According to HSE06, Sc replacing Hf next to Mg replacing Hf in monoclinic HfO₂ (P2₁/c, monoclinic) (remark: the host may rearrange around Mg_Hf–Sc_Hf(+1); the host may rearrange around Mg_Hf(+1)) has a binding energy (positive if they attract) (Mg_Hf(+1) + Sc_Hf(0) → Mg_Hf–Sc_Hf(+1)) of 0.57 eV.